amorphous SiO2 surface bearing 4.1 OH groups per nm², MoO2Cl2 adsorbed on a full inhibitor layer of butyltrihydroxysilane (bound by Si(nBu)(OH)3 + H* → SiC4H11O2* + H2O; 2.8 per nm²), A = 1.45 nm² per cell | transition-state theory on r²SCAN+rVV10 (remark: not checked against measurements; one patch of a glass that a learned potential made; the slab has a lower form; with estimated vibrations) | Arrhenius parameter Ea of molecular desorption at 400 °C: 1.04 eV | log10 of the frequency factor for molecular desorption in s⁻¹ at 400 °C: 18.0 | log10 k_des (k_des in s⁻¹) for desorption of the intact molecule at 250 °C: 8.0 | log10 k_des (k_des in s⁻¹) for desorption of the intact molecule at 400 °C: 10.2 | log10 k_des (k_des in s⁻¹) for desorption of the intact molecule at 550 °C: 11.6
gaseous ZrO2⁻, doublet, anion of: zirconium dioxide | ωB97X-D3(BJ) | Hirshfeld charge of the zirconium atom: 0.23 e | Hirshfeld partial charge on each oxygen atom: -0.61 e | Zr Hirshfeld spin population: 1.00 | Hirshfeld spin density on each oxygen atom: 0.00
F/Si(100)-(2×1) with F-Si-Si-F dimers, etch step (*Si)2(*SiF)Si• + CF3I(g) → (*Si)2(*SiF)SiI + CF3(g) (the dangling bond taking I from CF3I), simulation cell of 1.18 nm² | r²SCAN+rVV10 | change in outward dipole moment per cell after the reaction step and removal of any gaseous product, relative to the surface before the step: 0.04 e Å
wurtzite Al0.67Sc0.33N with oxygen substituted on 12.5% of anion sites and a compensating cation-vacancy concentration of 4.17% of cation sites, zero stress, single Al30Sc16N42O6 SQS, homogeneous polarization switching via the nonpolar h-BN-like phase | HSE06 on r²SCAN+rVV10 geometries | theoretical bandgap (at the transition state): 3.29 eV
isolated F adatom on W(110) | transition-state theory on PBEsol with r²SCAN+rVV10's prefactor (remark: the same calculation in r2SCAN+rVV10 missed its lab check on barriers; only a scale, as the barrier is under 3 kT) | adatom hop rate per path along the second-easiest diffusion direction at 400 °C: 3.7e+11 s⁻¹
surface reaction cyclo[C(C)CCHCHCH](a) → CCHCHCHCC(a) on the Rh(111) facet | r²SCAN+rVV10//rev-vdW-DF2 (remark: the same calculation in rev-vdW-DF2 missed its lab check; the slab's lower magnetic state isn't used) | Ea from the adsorbed reactant: 0.79 eV
amorphous InGaZnO4 of low density (5.24 g/cm³), O atom (bonded to 1 In, 1 Ga and 2 Zn; to 1 In, 1 Ga and 1 Zn without the defect; 2.79 Å from the defect) at an O vacancy (charge +2; the missing O was bonded to 1 In, 1 Ga and 1 Zn; nearest metals In at 1.8 Å, Zn at 2.1 Å, Ga at 2.5 Å, Zn at 2.8 Å and Zn at 3.1 Å) | HSE06 on r²SCAN geometries (remark: such values missed their lab check; a learned potential made the glass; includes a lasting rearrangement of the glass) | C_Q(¹⁷O): -2.81 MHz
non-crystalline In–Ga–Zn oxide with [In]:[Ga]:[Zn] = 1:3:2, O atom (neighbours Zn at 1.89 Å (which has 4 O), Zn at 1.92 Å (4 O), Zn at 2.03 Å (4 O), Ga at 2.07 Å (5 O)), pristine, quenched model 4, 1 eV broadening, energies calibrated against the measured ZnO peak | r²SCAN with half a core hole (remark: such values missed their lab check; a learned potential made the glass) | onset energy of the oxygen K-edge NEXAFS spectrum at the 0.25 Mb level: 532.40 eV | center of gravity of the O K-edge absorption from 528 to 548 eV: 539.46 eV | position of the 1st of 2 absorption peaks at the O K edge: 534.9 eV | energy position of oxygen K-edge XANES peak 2 of 2: 539.7 eV
the gas-phase dissociation GeF(OH)2 → Ge(OH)2 + F | r²SCAN-D4//ωB97X-D3(BJ) (remark: not checked against measurements) | 0 K bond dissociation energy: 3.30 eV
gas-phase reaction AlH2(CH2CHCH2) → AlH(CH2CHCH2) + H | r²SCAN-D4//PBE0-D3(BJ) (remark: not checked against measurements) | enthalpy change for the reaction at 298 K: 321.0 kJ mol⁻¹
gaseous SiF4(PMe3), name: tetrafluoro(trimethylphosphine)silicon | B2GP-PLYP-D3(BJ)//ωB97X-D3(BJ) (remark: not checked against measurements; the ion is at best metastable; a dipole-bound anion wouldn't show in this basis) | AEA (anion consists of loosely bound fragments): -0.33 eV
Ge(100)-(2×1), with one H on each dimer atom, reaction BuSH → SBu* + H* (by S-H scission; BuSH = butanethiol), 1.28 nm² cell, gas at 10 Pa | transition-state theory on rev-vdW-DF2//r²SCAN+rVV10 (remark: this method missed its lab check on sticking probabilities) | Arrhenius activation energy of the reaction from the adsorbed state at 250 °C: 1.14 eV | log10 of the first-order rate constant for reaction of the adsorbed species, in s⁻¹, at 250 °C: 1.3 | base-10 logarithm of the reverse rate coefficient in s⁻¹ at 250 °C: 1.9 | log₁₀ of the forward reaction rate per surface site (s⁻¹) at 250 °C, back reaction ignored: -8.5
the gas-phase reaction AlMe3 + H2S → AlMe2(SH) + CH4 | transition-state theory on PBE0-D3(BJ) (remark: not checked against measurements; the barrier from the reactants' complex may be much higher) | decadic logarithm of the rate per molecule (s⁻¹) at T = 200 °C with 100 Pa of the co-reactant: 2.2 | decadic logarithm of the rate per molecule (s⁻¹) at T = 300 °C with 100 Pa of the co-reactant: 2.4 | decadic logarithm of the rate per molecule (s⁻¹) at T = 400 °C with 100 Pa of the co-reactant: 2.5
gas-phase reaction Ti(CH3)2Cp2 → Ti(CH2)Cp2 + CH4 | CCSD(T)//PBE0-D3(BJ) (remark: not checked against measurements) | enthalpy change for the reaction at 298 K: 74.2 kJ mol⁻¹
reaction Al(Cp)* → Al* + (Cp)* on Al/Ni-terminated NiAl(110) | r²SCAN+rVV10//rev-vdW-DF2 (remark: this method puts whole depositions too far uphill) | reaction energy at infinite separation of the adsorbed species: 1.30 eV
isolated neutral Mo–Ru atom pair, most stable electronic state found, E = 0 for the dissociated atoms | scalar-relativistic CCSD(T) (remark: not checked against measurements) | two-body interaction energy at 0.45 Å separation: 3683.5 eV | two-body interaction energy at 0.5 Å separation: 2669.6 eV | two-body interaction energy at 0.6 Å separation: 1514.6 eV | two-body interaction energy at 0.7 Å separation: 898.6 eV | two-body interaction energy at 0.8 Å separation: 527.1 eV | two-body interaction energy at 0.9 Å separation: 306.3 eV
cleavage of the Sn–O bond by the oxygen atom of NH2OH in a Sn(OH)3-OSn(OH)3 cluster representing SnO2 in water, explicit solvation by 3 further H2O, 1 mol dm⁻³ etchant, mechanism in which the metal first coordinates the new ligand | PBE0-D3(BJ)/SMD//B3LYP-D4 (remark: this method missed its lab check; includes the metal's uptake of water; the metal may hold too few waters; forms with a further bridge, which can be much lower, were left out) | relative Gibbs energy of IM3 (bond unbroken, new non-aqua ligand on the metal center, separated reactants = 0, 25 °C): -41.1 kJ mol⁻¹ | Gibbs free energy change from the separated reactants to the product complex at 25 °C: -45.7 kJ mol⁻¹
atomic H on the Si-terminated CoSi2(111) surface, 2.0 H atoms/nm², most stable site | rev-vdW-DF2 | H z-coordinate relative to the top atoms of the clean slab (positive towards vacuum): 0.86 Å | shortest H–Co distance: 1.61 Å | shortest H–Si distance: 1.73 Å | q_Bader(H): -0.38 e
zinc-blende SiGe [F-43m], interstitial F, an ordered alloy, charge -1, C3v symmetry, local vibrational mode: the highest of 3, mainly a stretch of Si-F, in a phonon gap | PBEsol at r²SCAN's lattice (remark: its lab check passed, but had no case like this; the cell may be too small; may depend on the cell's size and k-points) | ν_harm: 292 cm⁻¹
rhodium germanide RhGe4 [P3_121], at the r2SCAN equilibrium geometry | PBEsol + Boltzmann transport with a constant mean free path (remark: the same calculation in r2SCAN missed its lab check; so anisotropic that a polycrystal's value can lie far from the mean) | Hall carrier concentration nH at 295 K (from the magnitude of the mean RH): 0.539 ×10²² cm⁻³ | μH/λ at 295 K (mean free path λ in nm): 3.89 cm2/V·s
aluminum antimonide AlSb [F-43m], Ge(Sb), chemical potentials referenced to the elemental phases | rev-vdW-DF2 with HSE06 band edges (remark: not checked against measurements) | formation energy (EF = Eg/2): 0.31 eV | preferred defect charge q with the electron chemical potential at mid-gap: -1 e
HfZrO4 [Cmmm], Ta on Hf's site | r²SCAN with HSE06 band edges (remark: spin-orbit coupling matters here, and is left out; less sure for a partly filled d or f shell; the host's gap may be too narrow; this method missed its lab check) | ε(1+/0) − Ev: 4.44 eV | Ec − ε(1+/0): 0.86 eV
baddeleyite-type HfO2, nearest-neighbor F(O)–H(i) pair, on O bonded to 3 Hf at 2.08 Å on average, magnetization 0 μB per cell at charge +2 and 1 μB per cell at charge +1 | HISS (remark: one charge is never the lowest (negative U); the pair isn't bound at some charges; such values missed their lab check) | reorganisation energy λ for q = +2, starting at the q = +1 equilibrium geometry: 1.14 eV | electron–phonon coupling strength (Huang–Rhys factor) in charge state +2, from the geometry of charge state +1: 29 | 1D effective phonon energy ħΩ, charge +2, +2/+1 CCD: 34 meV | 1D effective phonon energy ħΩ, charge +1, +2/+1 CCD: 31 meV
wurtzite BeO [P6_3mc], Cr(Be), defect density 1e20 cm-3, -1 charge state, 5 unpaired spins, electron-phonon scattering not included | PBEsol (partly with r²SCAN force constants) + T-matrix and Boltzmann transport (remark: the same calculation in r2SCAN missed its lab check on dopants that give free carriers; leaves out scattering by the defect's spin or reorientation) | mean phonon-defect scattering rate τ⁻¹ at 3 THz from the mass perturbation VM alone: 1.8 ns⁻¹ | mean phonon-defect scattering rate τ⁻¹ at 4 THz from the mass perturbation VM alone: 8.3 ns⁻¹ | mean phonon-defect scattering rate τ⁻¹ at 6 THz from the mass perturbation VM alone: 160 ns⁻¹ | mean phonon-defect scattering rate τ⁻¹ at 8 THz from the mass perturbation VM alone: 140 ns⁻¹ | mean phonon-defect scattering rate τ⁻¹ at 12 THz from the mass perturbation VM alone: 57 ns⁻¹ | mean phonon-defect scattering rate τ⁻¹ at 16 THz from the mass perturbation VM alone: 78 ns⁻¹
one Pt atom on free-standing monolayer 1H-MoS2 with O in place of both S atoms of one column | r²SCAN+rVV10 (remark: this method missed its lab check; a site away from the opening is lower) | binding strength at the deepest site, measured from the isolated atom (positive if bound): 2.81 eV | relative energy of the deepest site (zero: Pt atom in its bulk): 3.30 eV | ΔE at the most stable site, relative to an adatom on the defect-free sheet: 0.31 eV
Ni3Ti-type ZrPd3, at the r2SCAN equilibrium geometry | LAK + Boltzmann transport with a constant mean free path (remark: the same calculation in r2SCAN missed its lab check; a component's sign depends on the scattering that is assumed) | weak-field ordinary Hall coefficient at 295 K with the magnetic field along the a axis: -0.892 ×10⁻¹⁰ m³/C | weak-field ordinary Hall constant at 295 K for a c-axis field (positive if hole-like): 16.5 ×10⁻¹⁰ m³/C | directional mean of the ordinary Hall coefficient for ωcτ ≪ 1 at 295 K (RH < 0 for electrons): 4.90 ×10⁻¹⁰ m³/C
tantalum nitride Ta2N [P-3m1], at the r2SCAN equilibrium geometry | LAK + Boltzmann transport with a constant relaxation time (remark: the same calculation in r2SCAN missed its lab check on Hall coefficients for a constant mean free path) | weak-field ordinary Hall coefficient at 295 K with the magnetic field along the a axis: -1.42 ×10⁻¹⁰ m³/C | weak-field ordinary Hall constant at 295 K for a c-axis field (positive if hole-like): -1.64 ×10⁻¹⁰ m³/C | directional mean of the ordinary Hall coefficient for ωcτ ≪ 1 at 295 K (RH < 0 for electrons): -1.49 ×10⁻¹⁰ m³/C
bixbyite In2O3 [Ia-3], Ca on In's site, charge +1, spin 1, on the In site with 6 O at a mean 2.18 Å, about Ci symmetry, nucleus: In with 6 O at 2.14 to 2.20 Å, 2.15 Å from the atom with the most spin, mean of 2 alike | r²SCAN on HSE06 geometries (remark: a lower, rearranged state exists) | NQCC of ¹¹⁵In: -76.2 MHz | ∫(ρ↑ − ρ↓) dV over the atom's Voronoi cell: -0.009 electrons
metal-to-metal interface of fcc Cu(111) with an interfacial Si dose of 12 × 10¹⁴ at/cm², listed bottom first, close-packed rows parallel across the junction, the two leads twinned | r²SCAN + Landauer transport (remark: this method missed its lab check on sharp joins of pure metals; an idealized interface; a lower structure may exist) | area-specific resistance: 0.410 fΩ m² | 1 − T̄ (T̄ = mean electron transmission probability): 31.4 % | area-normalized Landauer conductance: 0.7653 ×10¹⁵ S/m²
isolated neutral Ga–Tc atom pair, spin treatment: unrestricted, state: lowest found | scalar-relativistic r²SCAN | ⟨S²⟩(R = 2.2 Å): 6.25
Mo [Im-3m], Cr on Mo's site | RPBE (remark: the same calculation in PBEsol missed its lab check) | Ω_rel: -3.7 Å3 | dE_f/dε for biaxial strain in the (110) plane, tension positive: 63 meV/% | ∂E_form/∂ε for [100] uniaxial loading with free lateral relaxation, tensile strain positive: 28 meV/%
2H-WS2 [P6_3/mmc], nearest-neighbor V(S)–V(S) pair, 2H polytype, at the measured lattice, charge 0, atom: S with 3 W at 2.39 to 2.44 Å, 3.0 Å from the defect | PBEsol ΔSCF on r²SCAN geometries (remark: such values missed their lab check, which had only other elements) | EB(S 2p) − EB(S 2p, perfect crystal): 0.07 eV